Calculated properties

| Compound | Space group | Theory | Volume per atom [Å³ per atom] |
|---|---|---|---|
| NbMoRu2 | P4/mmm | MS2 | 15.1 |